DFT results

tetragonal Gd1 Pd2 Si2 (I4/mmm, #139) (uniaxial strain ∥ [001]: -1.5%) was studied in r2SCAN, where its net magnetization equals 1.43 μ_B/atom.
monoclinic Ag4 Cu1 Ni1 Sn2 (Pm, #6) (uniaxial strain ∥ [100]: +0.5%) was studied in r2SCAN, where its near-Fermi-level density of states (DOS, window half-width ≈ 0.2 eV) equals 0.337 states/eV per atom.
tetragonal Ga1 Mn1 Ni2 (I4/mmm, #139) was studied in N12, where its orbital contribution to the magnetic moment of the most magnetic element equals 0.029 μB.
Within PBEsol, trigonal Cd6 Se5 Te1 (P-3m1, #164) is found to have a near-Fermi-level density of states (DOS, window half-width ≈ 0.4 eV) of 0.237 states/eV per atom.
Within PBEsol, monoclinic Hg1 S1 Se2 Te3 Zn5 (Pm, #6) is found to have a me* of 0.06 mₑ.
Within PBEsol, orthorhombic Co1 Mn1 Ti6 (Cmmm, #65) is found to have a near-Fermi-level density of states (DOS, window half-width ≈ 0.4 eV) of 1.235 states/eV per atom and a ΔE relative to the I4/mmm configuration of -6.833 meV atom⁻¹.
Within r2SCAN, Ta2V3W (R-3m) (-2% biaxial strain in the (11-20) plane) is found to have a strain perpendicular to the (11-20) plane of 1.965 %.
Within CHGNet 0.3.0 (machine-learned potential), monoclinic As3 Li1 O8 (C2/m, #12) (under biaxial strain of +3% in the (001) plane, other dimensions fixed) is found to have a ΔE vs. the undeformed cell of 12.30 meV atom⁻¹ and a mean in-plane stress (negative in compression) of 4.901 GPa.
monoclinic Ag8 In1 Sn2 (C2/m, #12) was studied in r2SCAN, where its softest optical mode frequency at q = 0 (negative if unstable) equals 50.60 cm^-1.
γ-MnO2 (C2/m) was studied in PBEsol+SOC (remark: not the ground state), where its net magnetization equals 1.00 μ_B/atom.
Within LDA, Zr3Pt2NiGe3 (P3m1) is found to have a computed band gap of 0.88 eV.
Within PET-OMat-S (machine-learned potential), TiTa2NiAl8 (Pmm2) is found to have an atomic volume of 15.5 Å^3/atom.
tetragonal Ag1 Ga2 P1 Se2 (I-4m2, #119) (under biaxial strain of +1% in the (001) plane, other dimensions fixed) was studied in HSE06, where its computed Eg^dir equals 1.230 eV, its ΔE vs. the undeformed cell equals 1.888 meV atom⁻¹ and its mean in-plane stress (negative in compression) equals 1.351 GPa.
Within r2SCAN, tetragonal Cu1 Mn1 Ni6 (P4/mmm, #123) is found to have a crystal density of 8.929 g/cc, an average distance from each atom to its closest neighbor of 2.481 Å, a unit-cell edge length a of 3.517 Å, a cell parameter along the c axis of 7.075 Å and an average Mn-site bond length (12 nearest neighbors) of 2.502 Å.
CoRhAs2 (P-3m1) was studied in LDA, where its near-Fermi-level density of states (DOS, window half-width ≈ 0.2 eV) equals 0.648 states/eV per atom and its average band velocity magnitude at EF equals 4.988 10⁵ m/s.
Within r2SCAN, orthorhombic Al3 Rh5 (Cmmm, #65) (+0.5% equibiaxial strain in (001)) is found to have a maximum first-shell bond length around aluminum of 3.223 Å and a strain perpendicular to the (001) plane of -0.461 %.
tetragonal Bi1 Mn1 O4 (I4_1/amd, #141) (spin-parallel state) was studied in LDA, where its largest local spin magnetic moment μ_spin equals 1.639 μB.
Within r2SCAN, a 2D sheet of Pb2 S1 Se1 (isotropic in-plane strain of +1.6%) (remark: doubtful) is found to have a directionally averaged hole effective mass (harmonic mean) of 0.282 mₑ.
orthorhombic Ir3 O8 Si1 (Immm, #71) (same cell size and shape as Ir3RuO8) was studied in TM, where its near-Fermi-level density of states (DOS, window half-width ≈ 0.4 eV) equals 0.437 states/eV per atom.
Within PBEsol, trigonal S1 Te5 Zn6 (P3m1, #156) (+1.5% equibiaxial strain in (10-10)) is found to have an atomic volume of 27.0 Å^3/atom.
Zr3ScPt4Pd8 (I4/mmm) was studied in PBEsol, where its near-Fermi-level density of states (DOS, window half-width ≈ 0.4 eV) equals 0.246 states/eV per atom.
Within PET-OMat-S (machine-learned potential), tetragonal Al3 Fe1 Sc4 (P4/mmm, #123) (+0.8% equibiaxial strain in (001)) is found to have a ΔE vs. the undeformed cell of 0.696 meV atom⁻¹ and a mean in-plane stress (negative in compression) of 0.730 GPa.
monoclinic Cr1 Rh6 Ru2 (C2/m, #12) (under biaxial strain of +2.4% in the (001) plane, other dimensions fixed) was studied in MS-PBEl, where its near-Fermi-level density of states (DOS, window half-width ≈ 0.2 eV) equals 1.131 states/eV per atom.
Within PBEsol, tetragonal Ag1 F4 Sb1 (P4/mmm, #123) is found to have a directionally averaged hole effective mass (harmonic mean) of 1.648 mₑ and a median optical transition energy E_med of 6.866 eV.
Within r2SCAN, Y2ScInN4 (Cmmm) is found to have a computed band gap of 1.28 eV.
Within HSE06, cubic Co1 Pt1 Ta1 Zn1 (F-43m, #216) (remark: not the ground state) is found to have a net magnetization of 0.50 μ_B/atom.
triclinic Ba8 Ge1 P8 Sn3 (P1, #1) (-2.4% equibiaxial strain in (001)) was studied in PBEsol, where its me* equals 0.44 mₑ.
rhombohedral Pd6 Se1 (R-3m, #166) (uniaxial strain ∥ [1-100]: -1%) was studied in r2SCAN, where its unit-cell edge length a equals 4.410 Å, its cell parameter along the c axis equals 18.99 Å, its crystal density equals 11.07 g/cc, its average distance from each atom to its closest neighbor equals 2.629 Å, its minimum first-shell distance around Pd equals 2.556 Å and its maximum first-shell bond length around palladium equals 3.203 Å.
tetragonal As1 Br2 Ca4 Sb1 (I-4m2, #119) was studied in r2SCAN, where its B0 equals 31 GPa.
Within r2SCAN, γ''-NbNi3 (uniaxial strain ∥ [001]: +2%, transverse dimensions constant) is found to have an average distance from each atom to its closest neighbor of 2.549 Å, a minimum first-shell distance around Ni of 2.549 Å and a maximum first-shell bond length around nickel of 2.613 Å.
wurtzite-derived Zn2PN3 (-1% equibiaxial strain in (001)) was studied in HSE06+BSE, where its RI at 589 nm (incl. excitons) equals 2.255.
Ni3Rh5 (P4/mmm) was studied in PBEsol, where its E_f equals 0.05 eV atom⁻¹.